When the neutral As vacancy in tetragonal In$_4$PAsSb$_2$ in I$\bar{4}$2m (32-atom supercell) is calculated with r²SCAN, the average outward relaxation of the first-neighbor shell around the defect is -0.334 Å and the largest displacement magnitude among host-lattice atoms is 0.541 Å. When a neutral Ba vacancy in Ba2ZnGa4Ge3 in P-4m2 (30-atom cell) is calculated with r²SCAN, the average outward relaxation of the first-neighbor shell around the defect is -0.056 Å and the largest displacement magnitude among host-lattice atoms is 0.119 Å. When a neutral Hg-on-Te antisite (next to 3 Hg and 1 Zn) in MgHg2ZnTe4 in R3m (32-atom cell) is calculated with r²SCAN, the average outward relaxation of the first-neighbor shell around the defect is 0.014 Å and the largest displacement magnitude among host-lattice atoms is 0.265 Å. When the neutral Ni vacancy in cubic Ni$_2$B in Fm$\bar{3}$m (24-atom supercell) is calculated with r²SCAN, the average outward relaxation of the first-neighbor shell around the defect is 0.083 Å and the largest displacement magnitude among host-lattice atoms is 0.138 Å. When the neutral Fe vacancy (6-fold site) in rhombohedral Co$_2$Fe in R3m (24-atom supercell) is calculated with GGA-PBEsol, the average outward relaxation of the first-neighbor shell around the defect is -0.554 Å and the largest displacement magnitude among host-lattice atoms is 0.748 Å. We ran r²SCAN on neutral antisite Ga on the La sublattice in tetragonal Ga$_3$Zn$_4$PdLa$_2$ in P$\bar{4}$m2 (30-atom supercell) and found that its average outward relaxation of the first-neighbor shell around the defect is -0.006 Å and its largest displacement magnitude among host-lattice atoms is 0.401 Å. We ran GGA-PBEsol on neutral antisite Te on the Hg sublattice (site 2 of 3) in orthorhombic Hg$_3$Cd$_4$Te$_7$ in Imm2 (28-atom supercell) and found that its average outward relaxation of the first-neighbor shell around the defect is 0.139 Å and its largest displacement magnitude among host-lattice atoms is 0.798 Å. When the neutral Al vacancy in hexagonal AlTi$_4$GeC$_2$ in P$\bar{6}$m2 (32-atom supercell) is calculated with r²SCAN, the average outward relaxation of the first-neighbor shell around the defect is 0.007 Å and the largest displacement magnitude among host-lattice atoms is 0.032 Å.